Simulation summary

Task: estimate the DFT (PBE) result for a neutral P vacancy in Al2PAs [R3m] (28-atom cell).
Answer: calculated widest gap near the Fermi level 0.945 eV and calculated gap between filled and empty levels 0.000 eV

Q: What does DFT (PBEsol) give for a neutral tin monovacancy in SnSiGe2 [R3m] (28-atom cell, from the pure elements)?
A: The formation energy is 1.81 eV.

Q: What does MACE-MPA-0 (machine-learned potential) give for Ga4Al2P3Sb3 [Cm]?
A: The volume is 25.1 Å³ per atom.

Q: What does DFT (PBEsol) give for HfTi2Co3Ge2Si [Pm]?
A: The formation energy is -0.74 eV per atom.

Task: estimate the DFT (PBE) result for Ga6AsP2Sb3 [P31m].
Answer: volume 25.8 Å³ per atom

Task: estimate the MACE-MPA-0+D3(BJ) (machine-learned potential) result for a two-dimensional (2D) nanosheet of CdCl2-type NiI2 (2 layers) (remark: not the ground state).
Answer: cleavage energy 0.33 J/m²

Task: estimate the r2SCAN meta-GGA result for TaNb5O15 [P1].
Answer: mean distance from Nb to its 5 nearest neighbours 1.974 Å

Q: What does WC give for the BaSrSi4(100) surface [I-4m2] (4.5 Å film) (remark: doubtful: it includes the strain energy of another functional's geometry)?
A: The surface energy is 0.93 J/m².

Task: estimate the DFT-LDA result for the (11-20) surface of BeSnAs2 [R3m] (5.9 Å film).
Answer: work function 5.42 eV

Q: What does DFT (PBEsol) give for a neutral sulfur monovacancy (site 4 of 7) in ZnS [Cm] (42-atom cell, Zn-rich)?
A: The formation energy is 2.05 eV.

Task: estimate the SevenNet-l3i5 (machine-learned potential) result for Ba2ZrTiO6 [Fm-3m].
Answer: volume 14.2 Å³ per atom

Task: estimate the DFT (PBEsol) result for the Ru2GeSi(100) surface [P2_1] (9.5 Å film).
Answer: mean distance to the nearest neighbour 2.430 Å, distance between the film's outermost nuclei 8.043 Å and shortest distance between two atoms 2.373 Å

Task: estimate the PET-OMat-S (machine-learned potential) result for substitutional tellurium on the chlorine site in cubic antiperovskite Li3OCl (1 in 8).
Answer: substitution energy 3.40 eV

Task: estimate the PBE+D3 result for Li4SnGe3N4O4 [P1].
Answer: hole mass (harmonic mean over directions) 0.877 m_e

Task: estimate the RPBE result for a (110)-oriented slab of VPtSi (about 8 Å thick (on the ordered crystal's own axes)).
Answer: net magnetic moment 0.31 μB per atom

Task: estimate the rigid-ion Morse (force field) result for the Ca2SnO4(010) surface [Pbam] (4.8 Å film).
Answer: surface energy 1.52 J/m²

Q: What does DFT (PBE) give for the MgHg2(001) surface [I4/mmm] (8.8 Å film)?
A: The calculated band gap is 0.00 eV.
When bulk MgHg2 (tI6 (MoSi2), I4/mmm) is measured, the band gap is 0 eV (a metal, no gap).

Q: What does EAM (force field) give for the Al3Ni2(10-11) surface [R-3m] (9.5 Å film)?
A: The surface energy is 1.55 J/m².

Q: What does r²SCAN+rVV10 give for a two-dimensional (2D) nanosheet of WMoSe3Te [Pmn2_1] (1 layer) (remark: doubtful)?
A: The ionization potential is 5.49 eV.

Task: estimate the MACE-MPA-0 (machine-learned potential) result for the stage-1 LiC6(10-10) surface (3.7 Å film).
Answer: surface energy 3.50 J/m²

Task: estimate the DFT (PBEsol) result for the Fe2Ni3(100) surface [C2/m] (10.7 Å film).
Answer: density of states within about 0.2 eV of the Fermi level 1.004 states/eV per atom, spin polarisation near the Fermi level -67.48 % and largest spin moment on one atom 2.890 μB

Q: What does DFT (PBEsol) give for BaGaSn4 [P3m1]?
A: The volume is 27.8 Å³ per atom.

Task: estimate the DFT (PBEsol) result for a neutral oxygen monovacancy (next to 1 Cr and 2 Mn) in CrMnO4 [Cmmm] (24-atom cell).
Answer: density of states within about 0.4 eV of the Fermi level 0.435 states/eV per atom, spin polarisation near the Fermi level -52.36 %, net spin moment of the cell 3.852 μB and largest spin moment on one atom 2.275 μB

Q: What does vdW-DF give for Li4Sc2BiSbS8 [P-1]?
A: The volume is 20.7 Å³ per atom.

Q: What does revPBE+D3(BJ) give for the Cd2SSe(11-20) surface [P3m1] (8.6 Å film)?
A: The ionization potential is 5.89 eV.

Q: What does optB88-vdW give for Ta3Nb2Si5 [Immm]?
A: The volume is 17.2 Å³ per atom.

Q: What does HSE06@PBE give for a two-dimensional (2D) nanosheet of ZrSnN2Cl2 [C2/m] (2 layers)?
A: The electron affinity is 5.26 eV.

Q: What does DFT (PBE) give for the (11-20) surface of TiNbN2 [P-6m2] (4.4 Å film)?
A: The density of states within about 0.2 eV of the Fermi level is 0.774 states/eV per atom.

Task: estimate the DFT (PBEsol) result for substitutional copper on the magnesium site in MgSiO3 [P-1] (1 in 6).
Answer: net spin moment of the cell 1 μB and largest spin moment on one atom 0.639 μB

Q: What does HSE06 hybrid DFT give for a (001)-oriented slab of HfNi4As2 (about 8 Å thick (on the ordered crystal's own axes)) (remark: doubtful: this k-mesh is coarse for a metal)?
A: The work function is 4.71 eV.

Task: estimate the rSCAN result for the Ga2AlAs3(100) surface [Imm2] (10.2 Å film).
Answer: electron affinity 4.27 eV

Q: What does PBE0@PBE give for the Ge2N2O(010) surface [Cmc2_1] (8.7 Å film)?
A: The calculated band gap is 3.87 eV.